Formula & System & Functional & Remark & Result \\
\hline
an O vacancy near the interface of orthorhombic HfO2(100) on amorphous SiO2 & 1.9 Å into the amorphous SiO2 from interface 1, total charge 0, reaction: Si-Si + H2 → Si-H + H-Si & HISS & one path at one site in one model; may include a change elsewhere in the stack; not checked against measurements & forward activation energy 2.55 eV \\
O vacancy near the interface of SiO2 deposited on the polar faces of Al0.25Ga0.75N & 5.9 Å into the amorphous SiO2 from interface 1, the metal face, (0001), of Al0.25Ga0.75N against SiO2, total charge 0, reaction: among the atoms of Si-Si + H2, a step that breaks H-H and forms Si-H and Si-H & HISS & one path at one site in one model; a more direct path may be much lower; may include a change elsewhere in the stack; the reactants have a lower arrangement; not checked against measurements & forward activation energy 1.59 eV \\
dangling bond of Si3≡Si• type near the Si(001)/HfSiO4 interface & 0.6 Å into the Si from interface 1, the upper (001) face of Si against HfSiO4, total charge 0, reaction: Si• + H2S → Si-SH + H & RPBE & one path at one site in one model; a route with other bond changes is lower; the released atom ends up bonded, not free; an end point may not be fully relaxed; more than one step, with one saddle converged; the path dips below its start; not checked against measurements & forward activation energy 0.45 eV \\
a C dangling bond (backed by three Si) near the interface of SiO2 on the polar faces of 4H-SiC (model 3) & 0.7 Å into the 4H-SiC from interface 2, the C face, (000-1), of 4H-SiC against SiO2, total charge 0, reaction: C• + H2 → C-H + H & LC-ωPBE & one path at one site in one model; the same calculation in HSE06 missed its lab check & forward activation energy 0.36 eV; reverse activation energy 0.39 eV \\
Si dangling bond back-bonded to two Si and one O near the Al2O3/Si(001) interface & 0.6 Å into the Si from interface 1, the upper (001) face of Si against Al2O3, total charge 0, reaction: among the atoms of Si-H + HCl, a step that breaks Si-H and O-H and forms Si-Cl, Al-O and H-H & r2SCAN+rVV10 & one path at one site in one model; a more direct path may be much lower; not checked against measurements & forward activation energy 1.07 eV \\